We ran HSE on a (001) slab of VMoRu intermetallic [P4/nmm] (9.2 Å thin film) and found that its calculated band-gap energy is 0.00 eV.

When Ge substituting for C in MnCO3 [P2/c] (1 in 6) is calculated with GGA-PBEsol (remark: not the ground state), the total magnetic moment per cell is 30 μ_B and the maximum local spin moment is 4.264 μ_B.

We ran r²SCAN on Cd substituting for Sn in Ti<sub>3</sub>Sn intermetallic [Pm-3m] (substituted fraction x = 1/8) and found that its average DOS within approximately ±0.4 eV of the Fermi level is 1.331 states/eV per atom.

We ran r²SCAN on a (010) slab of Ca<sub>5</sub>LaN<sub>4</sub> (calcium lanthanum nitride) [C2/m] (5.4 Å thin film) and found that its surface energy per unit area is 1.13 J/m².

We ran rev-vdW-DF2 on Sn substituting for In in Pd3In [Pm-3m] (1 in 8) and found that its average DOS within approximately ±0.4 eV of the Fermi level is 0.737 states/eV per atom.

When the B<sub>3</sub>N<sub>2</sub>P(100) surface [I-4m2] (8.3 Å thin film) is calculated with HISS (remark: doubtful: it includes the strain energy of another functional's geometry), the surface energy per unit area is 1.21 J/m².

We ran r2SCAN+SOC on Ga substituting for In (site 2 of 4) in In<sub>4</sub>N<sub>3</sub>P [P3m1] (substituted fraction x = 1/16) (remark: doubtful: it includes the strain energy of another functional's geometry) and found that its substitution energy E<sub>sub</sub> is -0.08 eV.

When a neutral Sn-on-Rh antisite defect in BaRhIrSn<sub>2</sub> intermetallic [P4/nmm] (pure-element reservoirs, 30-atom supercell) is calculated with optB88-vdW (remark: doubtful: it includes the strain energy of another functional's geometry), the defect formation enthalpy ΔH<sub>f</sub> is 1.27 eV.